DFT results

one Nb atom on a free-standing 1H-MoSe2 sheet with an O impurity on one Se site of the upper surface / r2SCAN+rVV10 (remark: not checked against measurements; a trap on the path costs more to leave; from below, a trap on the path costs more to leave; the highest hop lies on one face, not in the crossing; assumes that the spin changes freely) / energy barrier for penetration through the sheet from above, measured from the landing site: 1.17 eV / through-sheet diffusion barrier from below, starting at the landing site: 0.43 eV
one In atom on free-standing pristine monolayer 1H-WSe2, at 6% biaxial tension / RPBE on r2SCAN+rVV10 geometries (remark: not checked against measurements) / penetration barrier through the sheet from the landing site: 3.29 eV